Crystal & Symmetry & System & Method & Remark & Magnetic moment per atom [μ_B/atom] \\
\hline
PtCoRhTa & Pmmm & under uniaxial strain of +1% in the [001] direction, other dimensions fixed & DFT-PBEsol & - & 0.18 \\
L21 Co$_2$VSi & - & - & PBEsol+SOC & - & 0.66 \\
Mn4Co8ZnIn3 & Pm-3m & - & DFT-r2SCAN & - & 1.44 \\
Au$_5$Mo & P2/m & (001) plane strained biaxially by +0.8% & DFT-HSE06 & - & 0.00 \\
Cr$_2$CaS$_4$ & P2/m & magnetic ordering: UUD & DFT-HSE06 & - & 0.29 \\
PtFeF$_6$ & R$\bar{3}$ & - & SCAN & - & 0.50 \\
Ni$_4$PdCo & C2/m & - & DFT-HSE06 & doubtful: the cells may be in different spin or electronic states, so their differences needn't come from the stated change & 0.92 \\
CsFeF6 & R-3 & - & vdW-DF-cx & - & 0.38 \\
BiY2FeO6 & R3 & - & PBEsol+SOC & not the ground state & 0.50 \\
TaCoNi$_2$O$_6$ & R3 & - & DFT-r2SCAN & - & 0.40 \\
Ni$_2$Pt$_2$Co$_3$Mn & P$\bar{4}$m2 & pressure: 16 GPa & DFT-PBEsol & - & 1.14 \\
IrF$_4$ (iridium tetrafluoride) & Fdd2 & (100) plane strained biaxially by +0.5% & DFT-PBEsol & - & 0.20 \\
CuCoPt$_4$Ru$_2$ & C222 & - & DFT-r2SCAN & - & 0.41 \\
CsTlMnCl4Br2 & I-4m2 & - & PBEsol+U & - & 0.33 \\
Mo$_3$VS$_7$Se & P3m1 & keeping the VSn$_3$S$_7$Se lattice & rVV10 & doubtful & 0.13 \\
Co$_3$LaPu$_4$ & I4/mcm & - & BEEF-vdW & doubtful & 2.65 \\
hexagonal cesium vanadium trichloride & P6$_3$/mmc & - & DFT (LDA) & - & 0.52 \\
Ni$_7$Pt$_3$Fe$_2$ & C2/m & - & DFT-PBEsol & - & 0.95 \\
ZnRh$_5$Co$_4$ & P4/mmm & - & DFT-PBEsol & - & 0.77 \\
MnMg$_2$PN$_4$ & Fmm2 & - & optB86b-vdW & - & 0.00 \\
CuF$_2$ (copper(II) fluoride) & Cmce & keeping the AuF$_2$ lattice & r2SCAN+D3(BJ) & - & 0.33 \\
Ag$_2$U & Cmcm & - & DFT-PBEsol & - & 1.07 \\
SnIr$_2$Cr & Fm$\bar{3}$m & - & HLE17 & - & 1.06 \\
Cd3Y4Fe2 & P2/m & - & DFT-PBEsol & - & 0.27 \\
CrEuSb$_3$ & Pbcm & - & PBE+U & - & 1.01 \\
IrRuSr$_8$O$_{12}$ & R$\bar{3}$ & - & MS0 & - & 0.14 \\
Fe2PtAl3 & P4/mmm & -1% uniaxial strain along [100] & DFT-r2SCAN & - & 0.09 \\
Al$_2$Co$_2$Ti & R3m & uniaxially strained by -3% along [0001] & MS0 & - & 0.52 \\
Co$_2$V & Immm & keeping the VPt$_2$ lattice & optB88-vdW & doubtful & 0.61 \\
Pd$_2$Co$_5$ & C2/m & - & DFT-PBEsol & - & 1.33 \\
CrHf$_3$N$_4$ & R$\bar{3}$m & - & WC & - & 0.23 \\
Fe$_2$Ba$_3$O$_5$ & Immm & - & DFT-r2SCAN & - & 0.76 \\